DFT results

crystal  space group  theory  width of the hyperbolic region [eV]  mean interband ε″ (800–2500 nm)
Cu4Si3Y2Zn  P-4m2, no. 115  r2SCAN  0.00  30